Calculated properties

r²SCAN+U+rVV10 gives Ag3 Br6 Cl2 Mn1 in #12 a quadrupole coupling size (Cl) of 38.6 MHz and a highest NQR line (Cl) of 20.0 MHz.